Co4Fe3Pd3 [P3m1, #156]; MACE-MPA-0 (machine-learned potential); elastic stiffness coefficient c44: 41.73 GPa; ν_VRH: 0.396; longitudinal sound speed in the polycrystalline material: 4.748 km s⁻¹; polycrystalline shear wave velocity: 1.971 km s⁻¹; Debye temperature derived from elastic moduli: 283.2 K
Ru6SbSi [P4/mmm, #123]; MACE-MPA-0 (machine-learned potential); elastic stiffness coefficient c44: 83.19 GPa; ν_VRH: 0.386; longitudinal sound speed in the polycrystalline material: 5.424 km s⁻¹; polycrystalline shear wave velocity: 2.334 km s⁻¹; Debye temperature derived from elastic moduli: 321.7 K
Ta7Rh6 [R-3m]; MACE-MPA-0 (machine-learned potential); elastic stiffness coefficient c44: 47.29 GPa; ν_VRH: 0.350; longitudinal sound speed in the polycrystalline material: 4.557 km s⁻¹; polycrystalline shear wave velocity: 2.188 km s⁻¹; Debye temperature derived from elastic moduli: 289.2 K
ordered TaNiAl0.5In0.5 [P-4m2, #115]; SevenNet-l3i5 (machine-learned potential); elastic stiffness coefficient c44: 1.24 GPa; ν_VRH: 0.447; longitudinal sound speed in the polycrystalline material: 3.840 km s⁻¹; polycrystalline shear wave velocity: 1.186 km s⁻¹; Debye temperature derived from elastic moduli: 157.0 K
AuPt3Zn4 [P4/mmm, #123]; MACE-MPA-0 (machine-learned potential); elastic stiffness coefficient c44: 56.36 GPa; ν_VRH: 0.352; longitudinal sound speed in the polycrystalline material: 3.900 km s⁻¹; polycrystalline shear wave velocity: 1.864 km s⁻¹; Debye temperature derived from elastic moduli: 253.4 K
Al6N5Sb [R3, #146]; PET-OMAD-S (machine-learned potential); elastic stiffness coefficient c44: 61.94 GPa; ν_VRH: 0.279; longitudinal sound speed in the polycrystalline material: 7.949 km s⁻¹; polycrystalline shear wave velocity: 4.402 km s⁻¹; Debye temperature derived from elastic moduli: 625.8 K
N2Na2Ti [P-3m1, #164], using the Cu2TiN2 cell parameters; DFT-PBEsol (remark: doubtful: the result may have an error that comes from the set-up or the analysis); elastic stiffness coefficient c44: 69.18 GPa
Al2CoFeMn2Ni2 [P-4m2, #115]; DFT-r2SCAN; elastic stiffness coefficient c44: 153.3 GPa
Ca2CeIn9 [I4/mmm, #139]; SevenNet-l3i5 (machine-learned potential); elastic stiffness coefficient c44: 15.21 GPa; ν_VRH: 0.349; longitudinal sound speed in the polycrystalline material: 2.866 km s⁻¹; polycrystalline shear wave velocity: 1.381 km s⁻¹; Debye temperature derived from elastic moduli: 155.4 K
CN2O2Y2 [P63/mmc, #194]; MACE-MPA-0 (machine-learned potential); elastic stiffness coefficient c44: 30.39 GPa; ν_VRH: 0.353
TaMo8 [I4/mmm]; SevenNet-0 (machine-learned potential); elastic stiffness coefficient c44: 24.34 GPa; ν_VRH: 0.436; longitudinal sound speed in the polycrystalline material: 5.066 km s⁻¹; polycrystalline shear wave velocity: 1.704 km s⁻¹; Debye temperature derived from elastic moduli: 228.1 K
Ga5Al2As3Sb4 [R3m]; PET-OMAD-S (machine-learned potential); elastic stiffness coefficient c44: 27.02 GPa; ν_VRH: 0.267; Vickers hardness HV from an empirical formula: 4.487 GPa; longitudinal sound speed in the polycrystalline material: 4.306 km s⁻¹; polycrystalline shear wave velocity: 2.427 km s⁻¹; Debye temperature derived from elastic moduli: 270.6 K
Ni5Pd2Zn [I4/mmm, #139]; MACE-MPA-0 (machine-learned potential); elastic stiffness coefficient c44: 111.0 GPa; ν_VRH: 0.318; longitudinal sound speed in the polycrystalline material: 5.308 km s⁻¹; polycrystalline shear wave velocity: 2.743 km s⁻¹; Debye temperature derived from elastic moduli: 395.1 K
In2Al3AsSb4 [R3m]; PET-OMat-S (machine-learned potential); elastic stiffness coefficient c44: 21.16 GPa; ν_VRH: 0.277; Vickers hardness HV from an empirical formula: 3.587 GPa; longitudinal sound speed in the polycrystalline material: 4.076 km s⁻¹; polycrystalline shear wave velocity: 2.264 km s⁻¹; Debye temperature derived from elastic moduli: 238.3 K
Ag2LuO4 [I41/a, #88]; MACE-MPA-0 (machine-learned potential); elastic stiffness coefficient c44: 47.45 GPa; ν_VRH: 0.335; longitudinal sound speed in the polycrystalline material: 5.101 km s⁻¹; polycrystalline shear wave velocity: 2.540 km s⁻¹; Debye temperature derived from elastic moduli: 367.5 K
Ga2Ni2Pb [P63/mmc, #194]; MACE-MPA-0 (machine-learned potential); elastic stiffness coefficient c44: 45.64 GPa; ν_VRH: 0.346; longitudinal sound speed in the polycrystalline material: 3.593 km s⁻¹; polycrystalline shear wave velocity: 1.744 km s⁻¹; Debye temperature derived from elastic moduli: 224.4 K
Fe7Mn [Fm-3m, #225]; DFT-PBEsol (remark: doubtful); elastic stiffness coefficient c44: 226.6 GPa; maximum site-projected spin moment: 2.200 μ_B; ν_VRH: 0.251; longitudinal sound speed in the polycrystalline material: 6.808 km s⁻¹; polycrystalline shear wave velocity: 3.925 km s⁻¹; Debye temperature derived from elastic moduli: 597.2 K
Ti3Pd13 [P-6m2]; MACE-MPA-0 (machine-learned potential); elastic stiffness coefficient c44: 46.84 GPa; ν_VRH: 0.335; longitudinal sound speed in the polycrystalline material: 4.963 km s⁻¹; polycrystalline shear wave velocity: 2.471 km s⁻¹; Debye temperature derived from elastic moduli: 332.9 K
Sb4Te2S [R-3m]; PET-OMat-S+D3(BJ) (machine-learned potential) (remark: doubtful: it relaxed to a cell whose proportions differ from the given one's by over 8%); elastic stiffness coefficient c44: 31.12 GPa; ν_VRH: 0.308
ordered Zn0.5Hg0.5S0.25Se0.75 [R3m, #160]; DFT-PBEsol; elastic stiffness coefficient c44: 17.03 GPa; ν_VRH: 0.351; longitudinal sound speed in the polycrystalline material: 3.554 km s⁻¹; polycrystalline shear wave velocity: 1.705 km s⁻¹; Debye temperature derived from elastic moduli: 196.2 K
BiGaIn4P4 [R3m, #160]; PET-MAD-S 1.6 (machine-learned potential); elastic stiffness coefficient c44: 23.22 GPa; ν_VRH: 0.311; longitudinal sound speed in the polycrystalline material: 4.162 km s⁻¹; polycrystalline shear wave velocity: 2.181 km s⁻¹; Debye temperature derived from elastic moduli: 243.0 K
Ni2Pt12Ru [I4/m, #87]; SevenNet-0 (machine-learned potential); elastic stiffness coefficient c44: 84.99 GPa; ν_VRH: 0.400; longitudinal sound speed in the polycrystalline material: 3.860 km s⁻¹; polycrystalline shear wave velocity: 1.577 km s⁻¹; Debye temperature derived from elastic moduli: 215.6 K
ordered PbCdS1.5Se0.5 [P4/mmm, #123]; MACE-MPA-0 (machine-learned potential); elastic stiffness coefficient c44: 19.00 GPa; ν_VRH: 0.296; longitudinal sound speed in the polycrystalline material: 3.521 km s⁻¹; polycrystalline shear wave velocity: 1.896 km s⁻¹; Debye temperature derived from elastic moduli: 215.7 K
Au9MnNi2 [P4/mmm, #123]; PET-OMat-S (machine-learned potential); elastic stiffness coefficient c44: 33.46 GPa; ν_VRH: 0.424; longitudinal sound speed in the polycrystalline material: 3.198 km s⁻¹; polycrystalline shear wave velocity: 1.163 km s⁻¹; Debye temperature derived from elastic moduli: 154.4 K